Computed values

oxidative addition reaction PtCl2(CO) + NH3 → PtH(NH2)Cl2(CO) in the gas phase
functional: r2SCAN-D4//ωB97X-D3(BJ)
remark: the same calculation in ωB97M-V missed its lab check on transition metals' reaction enthalpies
298 K reaction enthalpy: 5.8 kJ/mol

interfacial C at coincident Cu(111)/w-AlN(000-1) (N-terminated), one impurity atom per 0.72 nm², near-coincidence match of 13:9 surface cells, in-plane rotation 13.9°, misfit accommodated by straining AlN -2.2% and -2.2%
functional: RPBE
remark: the same calculation in r2SCAN missed its lab check; an idealized interface, with no sites tried inside the AlN; the conductor would break within itself first; the fracture surfaces are metastable; includes a transfer of charge that parted faces wouldn't have
Rice-Wang change in work of separation per solute atom, solute on the AlN fracture surface (negative if embrittling): -3.32 eV

a-Ga-Zn-O (cation ratio Ga:Zn = 5:1), O atom (neighbours Ga at 1.84 Å (which has 4 O), Ga at 1.89 Å (5 O), Ga at 2.03 Å (5 O); H at 1.88 Å; 1.88 Å from the defect) at interstitial H (charge 0; as H on metal; nearest metals Ga at 2.0 Å, Ga at 2.4 Å, Ga at 2.9 Å, Ga at 3.0 Å and Ga at 3.0 Å)
functional: LAK on r2SCAN geometries
remark: a learned potential made the glass; this form is never the stable one in HSE06
¹⁷O isotropic hyperfine coupling constant: -89.0 MHz
smallest-magnitude ¹⁷O A-tensor principal component: -64.0 MHz
¹⁷O hyperfine coupling A_yy (intermediate-magnitude principal value): -64.0 MHz
largest-magnitude principal value of the ¹⁷O hyperfine tensor: -138 MHz

the gas-phase reaction SiF3(NH2) → SiF2(NH2) + F
functional: CCSD(T)//PBE0-D3(BJ)
DH_298 (bond dissociation enthalpy): 686.9 kJ/mol

monoclinic hafnium oxide, defect pair of a missing O atom and a substitutional Nb impurity at the Hf site, O site with Hf coordination number 3 and average bond distance 2.08 Å, supercell moment 1 μB for charge +2, 0 μB for charge +1
functional: DD-r2SCAN
remark: a lower electronic state was found; such values missed their lab check
luminescence band width at 0 K for capture of an electron by the defect with charge +2: 0.47 eV

reaction Ru(C6H6)* → Ru(cyclo[CCHCHCHCHCH])* + H* on Ru(10-15)
functional: rev-vdW-DF2
remark: the barrier may be too low, as DFT didn't follow the whole path
breaking C-H bond distance at the TS: 1.55 Å
absolute value of the transition-state imaginary frequency, frozen slab: 860 1/cm
net Bader charge of the adsorbate at the transition state: -0.49 e
ZPE difference between transition state and initial state: -0.18 eV

gas-phase dissociative electron attachment e⁻ + nOctSH → CH3CH2CH2CH2CH2CH2CH2CH2⁻ + SH, parent molecule: 1-octanethiol
functional: r2SCAN-D4//ωB97X-D3(BJ)
remark: not checked against measurements
thermochemical reaction threshold ΔE(0 K): 3.05 eV

bcc tungsten, Ag–vacancy pair, in the lowest-lying minimum on its diffusion path
functional: DFT-PBEsol
remark: this method missed its lab check
defect relaxation volume: -5.2 Å^3

MnP-type palladium monosilicide (space group Pnma, #62), (010)-oriented single crystal, current direction [100], completely diffuse boundary scattering at the surfaces
functional: r2SCAN + a Boltzmann size-effect model
remark: not checked against measurements; its bulk resistivity comes from a calculation that missed its lab check
square-wire resistivity at 295 K and 5 nm linewidth: 24.6 μΩ·cm
square-wire resistivity at 295 K and 10 nm linewidth: 18.6 μΩ·cm
square-wire resistivity at 295 K and 20 nm linewidth: 15.4 μΩ·cm

NiCl2(10-14), reaction Ni* + Cl* + HBr(g) → NiBr* + HCl(g) at a top Ni atom (originally bonded to 5 Cl), 1.44 nm² slab cell
functional: ωB97M-V//r2SCAN+rVV10
remark: not checked against measurements
ΔE_rxn for the ligand-uptake step: -0.13 eV

tetragonal (P42/nmc) HfO2 with Dy on 6.25% of the cation sites and compensating vacancies on 1.56% of the O sites, stress-free, one quasi-random Hf30Dy2O63 cell
functional: r2SCAN+rVV10
density: 10.475 g/cm3
effective polar-mode frequency: 167 1/cm

gaseous N,N'-diisopropylacetamidine (HiPr-amd), C atom (bonded to 3 H and C; C-C 1.53 Å; one of 2 alike), single molecule in vacuum
functional: r2SCAN ΔSCF on r2SCAN+rVV10 geometries
C 1s XPS binding energy on the vacuum scale with single-line experimental calibration: 290.09 eV
C 1s binding energy shift relative to C bonded to 4 H in gas-phase CH4: -0.75 eV
initial-state contribution to the carbon 1s chemical shift from carbon with 4 bonded hydrogen neighbours in CH4 vapour: 0.03 eV
final-state effect on the C 1s core-electron binding energy shift from C bonded to 4 H in gaseous CH4: -0.78 eV

CuAl2 (space group I4/mcm), Al migration by the vacancy mechanism, self-diffusion
functional: DFT (r2SCAN)
remark: not checked against measurements; activation energies built on it missed their lab check
migration barrier within the (110) plane: 0.56 eV
upper bound on the 3D migration barrier: 1.05 eV

the reaction Zn(C2H5)2F* → Zn(C2H5)F* + C2H5* on Mo(110)
functional: rev-vdW-DF2
remark: this method puts whole depositions too far uphill; a bond is so stretched that an adsorbate may be little more than its pieces
reaction energy E_rxn, non-interacting separate adsorbates: -0.64 eV

amorphous mixed oxide of indium, gallium and zinc in the atomic proportions 2:1:2, In atom (bonded to 6 O; to 5 O without the defect; 2.93 Å from the defect) at an O vacancy (charge +2; the missing O was bonded to 2 In and 2 Zn; nearest metals Zn at 1.8 Å, In at 2.3 Å, Zn at 2.9 Å, In at 2.9 Å and Zn at 3.2 Å)
functional: HSE06 on r2SCAN geometries
remark: such values missed their lab check, which had only other elements; a learned potential made the glass
¹¹⁵In quadrupole coupling C_Q (eQV_zz/h): 243 MHz

gaseous SiBr3CH3
functional: PBE0-D3(BJ)
permanent dipole moment: 1.82 D
energy of the highest occupied molecular orbital (HOMO): -8.36 eV
calculated HOMO–LUMO energy gap: 7.39 eV
zero-point energy (ZPE): 107.8 kJ/mol
entropy S°(T) at T = 298 K: 383 J/(mol K)

aqueous cleavage of the B-O bond of B(OH)2-OSi(OH)3 (a cluster model of borosilicate glass) by HF2⁻ with NH4⁺, 3 additional explicit water molecules, 1 M preassociated etchant, associative pathway
functional: LC-ωPBE-D3(BJ)/SMD//B3LYP-D4
remark: this method missed its lab check; the change with temperature is unreliable
log10 k (Eyring, per bond, k in s⁻¹, 80 °C, 1 M preassociated etchant): 4.4

second intermediate (Int2) for OH⁻ attack on GeH2(OH)-SiH3 (a cluster representing SiGe) leading to Ge–Si bond rupture in water, 3 further explicit waters, etchant at 1 mol/L, associative path; at this point: with the bond broken and a new group on the center
functional: ωB97M-V/SMD//B3LYP-D4
central Ge atomic charge (IAO): 1.16 e
leaving Si atom charge (IAO): -0.29 e

OH-terminated amorphous TiO2 (4.1 OH nm⁻²), reaction C5H7O2* + H* → Hacac at a full inhibitor layer of acetylacetone (enol) (bound by Hacac + OH* → C5H7O2* + H2O; 2.0 per nm²), in-plane cell area 1.46 nm²
functional: rev-vdW-DF2//r2SCAN+rVV10
remark: r2SCAN+rVV10 missed its lab check on layers' densities and losses; one patch of a glass that a learned potential made
E_rxn, adsorbed final state: 0.27 eV
ΔE_rxn to the separated products: 1.53 eV
reaction energy for desorption of the gaseous product: 1.26 eV

the gas-phase reaction [LuMe3]2 → 2 LuMe3
functional: CCSD(T)//PBE0-D3(BJ)
remark: not checked against measurements
298 K dissociation enthalpy: 231.4 kJ/mol

deposition of solid Ir from gaseous IrF6 and CH3CH2OH by IrF6 + 3 CH3CH2OH → Ir + 3 CH3CHO + 6 HF, with all other species gaseous
functional: ωB97M(2) with measured sublimation enthalpies
remark: the same calculation in ωB97M-V missed its lab check
ΔH_298K for the reaction: -4.83 eV

gas-phase abstraction Pt(acac)2 + OH → Pt(CH3C(O)CHC(CH2)O)(acac) + H2O, acac: acetylacetonate
functional: ωB97X-D3(BJ)
doublet TS entropy relative to isolated reactants (T = 298 K, p = 1 bar): -127.0 J/(mol K)
zero-point energy correction to the activation enthalpy from separated reactants (doublet pathway): -5.7 kJ/mol

gas-phase reaction HfCp2Cl2 + cyclo[OSiH2OSiH2OSiH2] → Hf(OSiH2OSiH2OSiH2Cl)Cp2Cl, second reactant: a molecular model of a siloxane ring of three Si; surface modeled: silica
functional: ωB97M-V//ωB97X-D3(BJ)
remark: not checked against measurements
ΔH‡ (298 K, singlet path, vs. separated reactants): 85.4 kJ/mol

cyclo[C(CH3)(SiCl3)CHCHCHCH]* decomposition to adsorbed methylcyclopentadienyl and SiCl3* over Si-terminated PtSi(011) (indexed with b < a < c)
functional: harmonic transition-state theory on rev-vdW-DF2
remark: this method missed its lab check on barriers; further bonds break past the saddle
log10 of the rate constant of the forward reaction in s⁻¹ at 200 °C: -6.5
log10 of the rate constant of the forward reaction in s⁻¹ at 300 °C: -2.8
log10 of the rate constant of the forward reaction in s⁻¹ at 400 °C: -0.3
log₁₀(k_−1/s⁻¹), reverse step, per site with θ = 1 for each reacting adsorbate, T = 300 °C: -9.5
log10 of the reactive sticking coefficient at 300 °C: -6.6